Computed values

a-Al2O3 (7.2 OH/nm²), reaction O-H* + Hf(NMe2)4 → O-Hf(NMe2)3* + HNMe2 (Hf(NMe2)4 = tetrakis(dimethylamido)hafnium) at a full inhibitor layer of acetic acid (bound by AcOH + OH* → C2H3O2* + H2O; 5.4 per nm²), slab cell with a surface area of 1.11 nm² | HSE06-D3(BJ)//r²SCAN+rVV10 (remark: not checked against measurements; a surface atom is drawn up, over an unknown barrier; one patch of a glass that a learned potential made; the reference layer relaxed to a lower form; the slab has a lower form) | ΔE_r for forming the adsorbed products from the non-interacting reactants: 0.73 eV | ΔE, separated reactants → separated products: 0.82 eV
HfCp adsorbed on Hf/N-terminated HfN(100) | rev-vdW-DF2 (remark: the program warned about an electronic state) | q_Bader(ads): 0.23 e | work function shift on adsorption at 1 adsorbate per 1.03 nm²: 0.59 eV | largest harmonic frequency of the adsorbed species: 3153 cm-1
β-trisilicon tetranitride [P63/m], Si-site Y, charge 0, spin 1/2, about Cs symmetry, nucleus: Si with 4 N at 1.70 to 1.73 Å, 1.73 Å from the atom with the most spin | DD-PBE0 on HSE06 geometries | spin density integrated over the atom's Voronoi cell: 0.006 electrons
bare (0001)-oriented ruthenium surface, ordered monolayer of the carboxylic acid C13H26O2 (R-COOH → RCOO* + ½ H2, R = dodecyl), 5.29 × 10¹⁴ molecules/cm², 1 per cell | optB88-vdW on rev-vdW-DF2 geometries (remark: not checked against measurements) | ΔE_rxn per molecule (vs uncoated surface + gas, negative if favourable): -2.68 eV
missing oxygen atom in amorphous In-Zn oxide with an In-to-Zn atomic ratio of 1:3, 153-atom supercell, sample 3, E_F at the CBM, referenced to ½O2 | HISS (remark: a learned potential made the glass; not checked against measurements) | site-minimum formation energy, charge +2: 2.45 eV | site-minimum formation energy, charge 0: 2.71 eV
H interstitial in 2:3:1 (In:Ga:Zn) amorphous In-Ga-Zn oxide, mean over samples, Fermi level at the conduction band minimum, against ½H2 | HISS (remark: a learned potential made the glass; not checked against measurements) | site-minimum formation energy, charge +1: -0.75 eV | ΔE_f(q = -1) at the lowest-energy site, with q = -1 limited to the hydride: 0.15 eV
diamond cubic elemental silicon, pair made of an interstitial O atom and a lattice vacancy, charge +1, spin 1/2, about C2v symmetry, nucleus: Si with 4 Si at 2.33 to 2.38 Å, 2.33 Å from the atom with the most spin, mean of 2 alike | DD-PBE0 on HSE06 geometries | spin density integrated over the atom's Voronoi cell: 0.005 electrons
H-terminated Ge(100)-(2×1) (one H per dimer atom), etch step (*Ge)2(*GeH)GeH + CF3(g) → (*Ge)2(*GeH)Ge• + CHF3(g) (CF3• taking H), 1.28 nm² slab model | HSE06-D3(BJ)//r²SCAN+rVV10 (remark: its k-points omit Γ, so the gap may be too wide) | calculated electronic band gap of the thin slab prior to the step, with surface states included: 1.74 eV | highest occupied level of the slab relative to the vacuum level before reaction: -5.11 eV | energy of the lowest unoccupied state of the initial slab, referenced to vacuum: -3.36 eV | calculated E_g (thin slab with surface states, after the step, any gaseous product desorbed): 1.10 eV | E_HOMO of the reacted slab (E_vac = 0, any gas product removed): -5.12 eV | vacuum-referenced energy of the slab's lowest unoccupied state after reaction and desorption of any volatile product: -4.02 eV
the reaction TiF4* + AlH2* → AlH2F* + TiF3* on Al-terminated γ-TiAl(110) | harmonic transition-state theory on rev-vdW-DF2 (remark: this method missed its lab check on barriers) | log10 of the forward rate constant in s⁻¹ at 200 °C, per site at unit coverages: 6.1 | log10 of the forward rate constant in s⁻¹ at 300 °C, per site at unit coverages: 7.3 | log10 of the forward rate constant in s⁻¹ at 400 °C, per site at unit coverages: 8.2
gaseous BCl(NH2)2, name: diaminochloroborane | CCSD(T)//ωB97X-D3(BJ) | ionisation energy (vertical): 9.88 eV
indium gallium zinc oxide [P2/m], pair made of an In-site vacancy and In-site Hf, Ga and Zn ordered in rows, charge -2, on the In site with 6 O at 2.15 to 2.21 Å and the In site with 6 O at 2.17 to 2.23 Å, atom: Hf with 6 O at 1.97 to 2.25 Å, part of the defect | PBEsol ΔSCF on r²SCAN geometries (remark: such values missed their lab check, which had only other elements; the frozen core may make Hf's shifts 10 to 20% too large) | Hf 4f XPS chemical shift vs. Hf on the Ga site (q = +1): -0.90 eV
gaseous Ga(OH)2, name: dihydroxogallium | ωB97M-V//ωB97X-D3(BJ) | Ga 4s character of the vertically ionized orbital: 43 % | O 2p character of the vertically ionized orbital: 32 % | Ga 4p character of the vertically ionized orbital: 16 % | fraction of the vertically ionized orbital outside the occupied free-atom shells: 7 % | r_rms (ionized orbital, vertical ionization): 1.7 Å
an isolated pair of neutral P and Cs atoms, lowest electronic state found | scalar-relativistic r²SCAN | E(HOMO) at a distance of 1.2 Å: -4.22 eV | E(HOMO) at a distance of 1.3 Å: -4.27 eV | E(HOMO) at a distance of 1.4 Å: -4.31 eV | E(HOMO) at a distance of 1.5 Å: -4.33 eV | E(HOMO) at a distance of 1.6 Å: -4.32 eV | E(HOMO) at a distance of 1.8 Å: -4.22 eV
bare (110)-oriented molybdenum surface, ordered monolayer of the phosphonic acid C6H7O3P (R-PO(OH)2 → RPO3H* + ½ H2, R = phenyl), 3.58 × 10¹⁴ molecules/cm², 1 per cell | r²SCAN+rVV10 on rev-vdW-DF2 geometries (remark: not checked against measurements) | ΔE_rxn per molecule (vs uncoated surface + gas, negative if favourable): -3.21 eV | surface work function prior to functionalisation: 4.76 eV
R3m-phase InGaZnO4 doped on the Zn site at Ti/(Ti + Zn) = 11.1 at.% (1.4×10²¹ Ti atoms/cm³), crystalline, Ga and Zn in distinct layers, ordered neutral dopants, lattice constants fixed at pristine r2SCAN values, SOC neglected | LAK on r²SCAN geometries (remark: not checked against measurements) | penetration of the Fermi level into the rigid conduction band of the undoped host filled with as many electrons: 1.309 eV | DOS at the Fermi level in the rigid-band approximation (undoped host, same electron density): 2.1e+21 per eV per cm³
Br-atom loss on electron ionization of gaseous TaBr2 (products: TaBr⁺ + Br + 2 e⁻) | PBE0-D3(BJ)//ωB97X-D3(BJ) (remark: not checked against measurements; a ground state's spin is unsure) | E_th (thermochemical, 0 K): 11.81 eV